Calculated properties

compound & space group & system & method & density of states within about 0.4 eV of the Fermi level [states/eV per atom] \\
\hline
Ag4Mg8Y & C2/m & neutral vacancy on the Mg sublattice (VMg) (14-fold site), 26-atom supercell & DFT (PBEsol) & 0.500 \\
ordered Zr0.5Ti0.5As & R3m & neutral vacancy on the Ti sublattice (VTi), 28-atom supercell & r2SCAN meta-GGA & 0.421 \\
PdPt2Si4 & R-3m & neutral interstitial N atom (N_i), 28-atom supercell & r2SCAN+rVV10+SOC & 0.307 \\
VW3Cr2B4 & C2 & - & r2SCAN+SOC & 0.498 \\
BiS4Sr3 & I4/mmm & - & DFT (PBEsol) & 0.189 \\
Nb3B4 & C2/m & V substituting for Nb (7-fold site), 1 in 15 & vdW-DF2 & 0.322 \\
AuCoLa6Rh2 & R3 & - & HISS & 0.648 \\
AlBa2O6W & I4/mmm & neutral vacancy on the Ba sublattice (VBa), 30-atom supercell & BEEF-vdW & 0.356 \\
Al4IrSi2Y & P4/mmm & - & AM05 & 0.317 \\
Ti6C2O & P42/mnm & - & r2SCAN+D3(BJ)-ATM & 0.519 \\
ZrTi2N3 & P-3m1 & O substituting for N (site 2 of 4), 1 in 24 & r2SCAN+D3(BJ)-ATM & 0.382 \\
C3Mo4 & R3m & neutral vacancy on the Mo sublattice (VMo) (site 3 of 4), 28-atom supercell & r2SCAN+SOC & 0.547 \\